First-principles data

hybrid DFT (HSE06) run on BN (boron nitride) (space group F4̄3m), Ni incorporated on the B sublattice (Ni_{B}), charge 0, spin 3/2, about Td symmetry, nucleus: B with 4 N at 1.55 to 1.56 Å, 5.12 Å from the atom with the most spin, mean of 12 alike (remark: in a test radical the isotropic part was over 25% off the all-electron value) finished: boron-11 hyperfine tensor eigenvalue closest to zero = -0.04 MHz, intermediate-magnitude principal value of A(¹¹B) = 0.07 MHz, ¹¹B hyperfine tensor eigenvalue of largest magnitude = 0.63 MHz, part of the ¹¹B hyperfine constant a_iso due to core-electron spin polarization = -0.06 MHz